Experimentally, unstrained LaAlO3 (rhombohedral perovskite, R-3c) has a density of 6.51 g/cm³. Calculations on cubic LaAlO3 (Pm-3m) (+1.5% uniaxial strain along [110]) with PBE yield a ρ_calc of 6.320 g/cm³, an avg. NN distance r_NN of 2.069 Å, a shortest center-to-vertex distance in the Al coordination polyhedron of 1.900 Å, a longest Al–neighbour distance in the first coordination sphere of 1.923 Å and an average transverse strain of -0.315 %.
With r²SCAN, we obtain for TiCsOSe (#25) a magnetic moment of 0.3 μB/atom.